Computed values

SevenNet-0 (machine-learned potential) gives MgCd₂ZnSO₃ (space group #6) (uniaxial strain ε = +0.8% along [010]) an E_strain of 0.234 meV atom⁻¹ and an applied uniaxial stress (σ > 0 for tension) of 0.566 GPa.

DFT-PBEsol gives NbCo3Si4 (space group R3) (remark: without LO-TO splitting) a highest-frequency Γ mode without LO–TO splitting of 440 cm^-1.

PET-OMat-S (machine-learned potential) predicts that MnSnN₂ (space group #122) (remark: not the ground state; without LO-TO splitting) has a highest-frequency Γ mode without LO–TO splitting of 579 cm^-1.

HISS+SOC gives Ti₂Pt (space group #139) a density of states within about 0.2 eV of the Fermi energy of 0.375 states/eV per atom and an average band velocity magnitude at E_F of 7.306 10⁵ m/s.

vdW-DF gives Sr₂Ca₄GeO₈ (space group #139) (remark: doubtful: it includes the strain energy of another functional's geometry) a ΔE_f of -2.95 eV per atom.

DD-RSH-CAM predicts that HfSn₃S₇Se (space group #156) has a theoretical energy band gap of 1.79 eV.

r2SCAN+D3(BJ)-ATM predicts that CuGaC₄P₂N₂ (space group #35) (remark: doubtful: it relaxed to a cell whose proportions differ from the given one's by over 8%) has an average ε_∞ of 3.147 and a polarization-averaged long-wavelength refractive index of 1.774.

DFT-HSE06 gives LiCuGa₂Se₂S₂ (space group #5) a volumetric mass density of 4.279 g cm⁻³, an average nearest-neighbor distance ⟨d_NN⟩ of 2.347 angstrom, a cell length a of 7.839 angstrom, a cell parameter along the b axis of 10.75 angstrom, a unit-cell edge length c of 5.529 angstrom and a lattice parameter β (conventional cell) of 134.0 degrees.

GFN1-xTB (tight binding) predicts that Ga₇P₃As₃Sb (space group #160) has a shear modulus (VRH average) of 28.41 GPa, a VRH Young's modulus of 73.80 GPa, an elastic tensor component C11 of 102.5 GPa, an elastic tensor component C12 of 46.02 GPa, an elastic tensor component C13 of 33.61 GPa and an elastic tensor component C33 of 119.3 GPa.

DFT-HSE06 gives NiCuAl₂ (space group #123) a theoretical energy band gap of 0.00 eV.

PET-MAD-S 1.6+D3(BJ) (machine-learned potential) gives SrNbOsGa (space group #216) a cell volume per atom of 17.7 A^3/atom.

DFT-r2SCAN predicts that Zr₄RhCu (space group #65) (remark: without LO-TO splitting) has a highest-frequency Γ mode without LO–TO splitting of 228 cm^-1.

r2SCAN+D3(BJ) predicts that ZrMo₂S₈ (space group #164) has a directional harmonic mean hole mass ⟨1/m_h*⟩⁻¹ of 0.715 mₑ.

DFT-PBEsol predicts that BaLaCuS₃ (space group #63) has a cell volume per atom of 24.1 A^3/atom.

DFT-PBEsol gives BaMg₂Zn (space group #160) an electrical resistivity at 300 K of 63.2 μΩ·cm.

DFT (LDA) gives AgCuCdSnSeS₃ (space group #1) (biaxially strained by -3% in the (010) plane) an E_strain of 9.046 meV atom⁻¹ and a half-trace of the in-plane stress tensor (compression negative) of -2.108 GPa.

r2SCAN-L predicts that ScZrN (space group P-6m2) has a theoretical energy band gap of 0.00 eV.

DFT-HSE06 predicts that AuAg5 (space group P4/mmm) has a theoretical energy band gap of 0.00 eV.

DFT (LDA) predicts that Sc₂TeSe (space group #187) (uniaxial strain ε = +4.5% along [0001]) has a cell volume per atom of 21.5 A^3/atom.

DFT-HSE06 gives Ru₂AuGa₄ (space group #139) a ΔE_f of -0.26 eV per atom.

WC predicts that SrSnP (space group #129) has a density of states within about 0.2 eV of the Fermi energy of 0.266 states/eV per atom.

r2SCAN+D3(BJ)-ATM gives CdHgS2 (space group Pmc21) (remark: doubtful) an average ε_∞ of 7.031 and a polarization-averaged long-wavelength refractive index of 2.652.

HISS predicts that Ba₂SeH₂ (space group #139) (ε_biax = +1% in the (100) plane, all other strains zero) has a wavenumber of the lowest-lying optical phonon at the Brillouin zone centre (negative if imaginary) of 70.96 cm^-1.

r2SCAN+D3(BJ) predicts that MgCd₂HgSe₄ (space group #38) has a ΔE_f of -0.79 eV per atom.